gaseous Mo(CH3CH(CH3)O)I3 by PW6B95-D3(BJ)//ωB97X-D3(BJ) (remark: the singlet is spin-contaminated, so the true gap may be twice this) => singlet energy relative to the triplet 29.5 kJ mol⁻¹